[r2SCAN+rVV10] Bi5S7 [C2/m], neutral S vacancy (site 4 of 4), 36-atom cell, Bi-rich (remark: doubtful): defect formation energy = 0.2 eV
[HSE06] IrNiCuS4 [Imma, orthorhombic], Ni_Ir^× center, 28 atoms per supercell, pure elements as reference (remark: doubtful: it includes the strain energy of another functional's geometry): defect formation energy = 0.7 eV
[PET-OMAD-S (machine-learned potential)] PtIrZr2Si2 [Pmn2_1, orthorhombic], Pt_Si^× center (next to 3 Ir, 1 Pt and 5 Zr), 24 atoms per supercell, pure elements as reference: defect formation energy = 1.5 eV
[r2SCAN+D3(BJ)] Ga3BAs4 [P1, triclinic], As_Ga^× center (site 2 of 3), 32 atoms per supercell, pure elements as reference (remark: doubtful: it includes the strain energy of another functional's geometry): defect formation energy = 2.6 eV
[r2SCAN+SOC] Zn4Pt4Sr3 [Immm, orthorhombic], Zn_Pt^× center (3-fold site), 33 atoms per supercell, pure elements as reference (remark: doubtful: it includes the strain energy of another functional's geometry): defect formation energy = 0.9 eV
[MACE-MPA-0 (machine-learned potential)] Ga7Ni5Sc [C2, monoclinic], V_Ga^× center (next to 7 Ga, 6 Ni and 1 Sc), 26 atoms per supercell, pure elements as reference: defect formation energy = 1.3 eV
[vdW-DF-cx] TaCu3Zn2 [P4/mmm], neutral Ta vacancy, 24-atom cell, from the pure elements (remark: doubtful: it includes the strain energy of another functional's geometry): defect formation energy = 2.6 eV
[r2SCAN-L] NbAu2Zn3 [P4/mmm], neutral Nb vacancy, 24-atom cell, from the pure elements (remark: doubtful: it includes the strain energy of another functional's geometry): defect formation energy = 1.6 eV
[PET-OMat-S (machine-learned potential)] Al6GaP3As4 [Imm2, orthorhombic], V_Al^× center (site 1 of 6), 28 atoms per supercell, pure elements as reference: defect formation energy = 3.8 eV
[r2SCAN+D3(BJ)-ATM] Sn8InCu4Au3 [P3m1, trigonal], V_Sn^× center (site 4 of 8), 48 atoms per supercell, pure elements as reference: defect formation energy = 1.6 eV
[r2SCAN+SOC] Au3In4 [I-43d], neutral Au-on-In antisite, 28-atom cell, Au-rich: defect formation energy = 0.0 eV
[r²SCAN] Ta3TiMg3N8 [R-3m, rhombohedral], V_Ta^× center, 30 atoms per supercell, pure elements as reference: defect formation energy = 8.8 eV
[r²SCAN] ZnNiCe [P-62m, hexagonal], V_Ni^× center (9-fold site), 27 atoms per supercell, pure elements as reference: defect formation energy = 1.1 eV
[PET-OMAD-S (machine-learned potential)] Hf4CN3 [C2/m, monoclinic], N_C^× center, 48 atoms per supercell, pure elements as reference: defect formation energy = -1.7 eV
[GGA-PBEsol] LaHfCo10 [Pmmm], neutral La interstitial, 24-atom cell, from the pure elements: defect formation energy = 3.6 eV
[r²SCAN] Pt9TiHf2 [P4/mmm, tetragonal], V_Hf^× center, 48 atoms per supercell, pure elements as reference (remark: doubtful): defect formation energy = 3.8 eV
[rVV10] W2Ta2S3Se5 [Pm, monoclinic], V_Ta^× center (site 1 of 2), 24 atoms per supercell, pure elements as reference: defect formation energy = 3.8 eV
[PET-MAD-S 1.6 (machine-learned potential)] Pt11W3 [Pm, monoclinic], V_W^× center (site 2 of 2), in the platinum-rich limit, using a cell of 28 atoms: defect formation energy = 1.2 eV
[HSE06] Y3Sc2In3N8 [C2/m], neutral In vacancy (site 1 of 2), 32-atom cell, from the pure elements (remark: doubtful: it includes the strain energy of another functional's geometry): defect formation energy = 6.2 eV
[r²SCAN] La2Zr2O5Te2 [I4/mmm], neutral La-on-Zr antisite, 33-atom cell, from the pure elements: defect formation energy = 0.7 eV
[r²SCAN] Ba2SiSe5 [Cm, monoclinic], Se_Si^× center, 32 atoms per supercell, pure elements as reference (remark: doubtful: the cell, or its vacuum, may be too small for this result): defect formation energy = 2.8 eV
[r2SCAN+D4] Cd3AgPS6 [Cc, monoclinic], Ag_P^× center, 44 atoms per supercell, pure elements as reference: defect formation energy = 3.5 eV
[HSE06+D3(BJ)] NbOCl2Br [C2, monoclinic], V_O^× center, 30 atoms per supercell, pure elements as reference (remark: doubtful: it includes the strain energy of another functional's geometry): defect formation energy = 4.8 eV
[LDA] RuV15 [Pm-3m, cubic], Vac_V^× center (site 4 of 4), in the ruthenium-rich limit, using a cell of 32 atoms (remark: doubtful: it includes the strain energy of another functional's geometry): defect formation energy = 3.2 eV